Simulation summary

CrTaO4 (space group P-421m) | r2SCAN+U | formation energy from the elements: -2.88 eV/atom
MoCrP4 (space group Cm) | DFT-r2SCAN | calculated band gap: 0.00 eV
monoclinic Ca3Lu2Mo3O20Ta2 (space group C2/c), gap: G0W0 | MPB, on r2SCAN with the gap of G0W0@r2SCAN | short-wavelength limit of anomalous group-velocity dispersion in a waveguide: 546 nm
cinnabar-type HgTe, temperature: 600, bands: hse06, carriers: holes, doping: 19 | AMSET without the carriers' screening of phonons (r2SCAN's bands fitted to HSE06's, with spin-orbit coupling) | thermoelectric power from AMSET for 10¹⁹ holes/cm³ at 600 K: 440 uV/K | AMSET power factor S²σ at optimal hole doping at 600 K: 7.5 μW/(cm K²) | doping-optimised p-type AMSET power factor along the most favourable axis at 600 K: 9.2 μW/(cm K²) | ratio of the maximum p-type power factor along the best axis to the worst-axis power factor at the same carrier concentration (AMSET, 600 K): 2.3 | ZT_max (p-type, T = 600 K, κph assumed): 0.33